- orthorhombic SnPd₅ [Cmmm], neutral palladium vacancy (site 1 of 3), 36-atom cell, Pd-rich: PBEsol E_form 0.9 eV
- monoclinic Ag₇Pd₂Ba₃ [C2/m], neutral interstitial silver, 36-atom cell, from the pure elements: MACE-MPA-0 (machine-learned potential) E_form 1.5 eV
- tetragonal CuIr₉V₂ [P4/mmm], neutral iridium vacancy (site 4 of 4), 48-atom cell, from the pure elements: r²SCAN-L (remark: doubtful: it includes the strain energy of another functional's geometry) E_form 1.9 eV
- monoclinic Mg₅P₈ [C2/m], neutral magnesium-on-phosphorus antisite defect (site 1 of 3), 26-atom cell, P-rich: r²SCAN-L (remark: doubtful: it includes the strain energy of another functional's geometry) E_form 4.2 eV
- orthorhombic Si₄C₃Ge [Pmc2₁], neutral germanium vacancy, 32-atom cell, from the pure elements: r²SCAN E_form 3.0 eV
- monoclinic Pb₄SSe₂Te [P2/m], neutral tellurium-on-lead antisite defect (next to 1 S, 3 Se and 2 Te), 32-atom cell, from the pure elements: mBEEF (remark: doubtful: it includes the strain energy of another functional's geometry) E_form 1.5 eV
- trigonal RhNiF₆ [P312], neutral hydrogen interstitial defect, 24-atom cell, from the pure elements: r²SCAN+rVV10 (remark: doubtful: it includes the strain energy of another functional's geometry) E_form -1.2 eV
- V2RhC [P63/mmc], neutral V vacancy, 32-atom cell, from the pure elements: PET-OMAD-S (machine-learned potential) E_form 3.9 eV
- trigonal Mo₂FeCsO₈ [P-3], neutral lithium interstitial defect, 36-atom cell, from the pure elements: HSE06 (remark: not the ground state; doubtful: it includes the strain energy of another functional's geometry) E_form -1.6 eV
- triclinic Al₁₁RuY [P-1], neutral yttrium-on-aluminum antisite defect (next to 10 Al), 26-atom cell, from the pure elements: r²SCAN E_form 1.0 eV
- tetragonal Ni₄CoFeS₈ [I-4m2], neutral cobalt-on-nickel antisite defect, 28-atom cell, from the pure elements: LDA (remark: doubtful: it includes the strain energy of another functional's geometry) E_form -0.3 eV
- Sr2MgIr4Ge3 [P-4m2], neutral Ir vacancy (site 1 of 3), 30-atom cell, from the pure elements: r²SCAN E_form 1.7 eV
- Sc3CoAl5 [Amm2], neutral Co interstitial, 36-atom cell, from the pure elements: r²SCAN E_form 0.8 eV
- Nb4IrPd3Si4 [Pm], neutral C interstitial, 24-atom cell, from the pure elements: r²SCAN E_form 2.0 eV
- monoclinic Sn₄CaSr₃O₁₂ [Pm], neutral oxygen vacancy (site 3 of 8), 40-atom cell, from the pure elements: HSE06 E_form 4.5 eV
- rhombohedral Ga₄BAs₄Sb [R3m], neutral arsenic vacancy (site 1 of 4), 40-atom cell, from the pure elements: PBEsol E_form 1.3 eV
- trigonal NbTaN [P-3m1], neutral nitrogen vacancy (next to 6 Ta), 24-atom cell, from the pure elements: HSE06 (remark: doubtful: it includes the strain energy of another functional's geometry) E_form 2.7 eV
- triclinic NaBH₃ [P-1], neutral boron vacancy, 60-atom cell, from the pure elements: HSE06 E_form 2.7 eV
- orthorhombic MoWCr₂C₄ [Pmm2], neutral chromium vacancy (site 1 of 2), 32-atom cell, from the pure elements: PBEsol E_form 6.0 eV
- hexagonal BiInNi₂ [P-6m2], neutral indium-on-bismuth antisite defect (site 1 of 2), 36-atom cell, from the pure elements: r²SCAN+SOC E_form -0.6 eV
- Ti2CGe MAX phase [P63/mmc], neutral Ti vacancy, 32-atom cell, from the pure elements: PBEsol (remark: doubtful) E_form 4.8 eV
- monoclinic Au₆TiZr [C2/m], neutral zirconium vacancy, 32-atom cell, from the pure elements: PBEsol E_form 2.9 eV
- hexagonal Al₃Zn₄ [P6₃/m], neutral aluminum-on-zinc antisite defect (next to 3 Al and 9 Zn), 28-atom cell, Al-rich: HSE06 (remark: doubtful: it includes the strain energy of another functional's geometry) E_form 0.3 eV
- Ba2Au4In3Sb [P-4m2], neutral Au vacancy (site 1 of 3), 30-atom cell, from the pure elements: vdW-DF-cx (remark: doubtful: it includes the strain energy of another functional's geometry) E_form 0.8 eV
- rhombohedral RhAg₂Cl₆ [R-3], neutral chlorine vacancy, 36-atom cell, from the pure elements: LDA (remark: doubtful: it includes the strain energy of another functional's geometry) E_form 2.0 eV
- tetragonal VBa₃O₅ [I4/mcm], neutral interstitial barium, 36-atom cell, from the pure elements: r²SCAN E_form 4.4 eV
- tetragonal CuPt₇Ca₂P₃ [I-4m2], neutral interstitial copper, 26-atom cell, from the pure elements: r²SCAN+SOC (remark: doubtful: it includes the strain energy of another functional's geometry) E_form 0.6 eV
- rhombohedral Al₂WTi₄C₃ [R3m], neutral titanium vacancy (site 3 of 4), 40-atom cell, from the pure elements: PBEsol E_form 5.8 eV
- Zn3Sn2O7 [Cmc21], neutral Sn vacancy, 48-atom cell, from the pure elements: MACE-MPA-0 (machine-learned potential) E_form 8.9 eV
- tetragonal Nb₂ScSi₂ [P4/mbm], neutral niobium vacancy, 30-atom cell, from the pure elements: rMS-RPBEl (remark: doubtful: it includes the strain energy of another functional's geometry) E_form 3.6 eV
- monoclinic MnLi₂I₅ [Cm], neutral lithium vacancy, 32-atom cell, from the pure elements: PBEsol E_form 2.9 eV
- tetragonal Al₃CoIr₂ [P4/mmm], neutral cobalt-on-iridium antisite defect, 24-atom cell, from the pure elements: PET-OMat-S (machine-learned potential) E_form 0.8 eV